Simulation summary

crystal  measured  functional  empirically predicted hardness HV [GPa]  longitudinal sound velocity vl (polycrystalline) [km/s]  S-wave velocity of the polycrystalline material [km/s]  θD from the mean sound velocity [K]
GaP  Vickers hardness = 940 kgf/mm² (sphalerite, 50 g load, square pyramid), longitudinal speed of sound = 6.32 km/s (298 K), transverse speed of sound = 3.75 km/s, Debye temperature = 460 K (cubic)  PET-OMat-S+D3(BJ) (machine-learned potential)  7.732  6.024  3.515  426.4